| compound | theory | remark | minimum energy thermochemically required for the reaction at 0 K [eV] |
|---|---|---|---|
| gas-phase dissociative ionization e⁻ + BF3(SMe2) → BF3 + Me2S⁺ + 2 e⁻ | ωB97M-V//ωB97X-D3(BJ) | not checked against measurements | 8.98 |
| dissociative ionization of gas-phase B(SiCl3)Cl2 by electron impact to give B(SiCl3)Cl⁺ + Cl + 2e⁻ | r²SCAN-D4//ωB97X-D3(BJ) | not checked against measurements | 12.36 |